With transition-state theory on r2SCAN+rVV10 (no better than guessing on published processes), we obtain for the initial uptake of tricarbonyl(trimethylenemethane)ruthenium after the inhibitor butanethiol (100 Pa; a full layer wherever it stays) on bare Pt(111) versus amorphous SiO2 with 4.1 OH per nm² (precursor at 10 Pa) (remark: this method missed its lab check on sticking probabilities; first steps on ideal surfaces, not a film's selectivity; one patch of a glass that a learned potential made; the limits are for a further step that takes 1 s or no time; the reference surface relaxed to a lower form; the slab has a lower form; this approach missed its lab check on selectivity; uptake on Pt(111) may be too low) a lower bound on log10 of the ratio of uptake rates, Pt(111) to SiO₂, at 250 °C of -31.1, a lower bound on log10 of the ratio of uptake rates, Pt(111) to SiO₂, at 350 °C of -26.1, an upper bound on log10 of the uptake-rate ratio, Pt(111) to SiO₂, at 250 °C of -29.6 and an upper bound on log10 of the uptake-rate ratio, Pt(111) to SiO₂, at 350 °C of -22.9.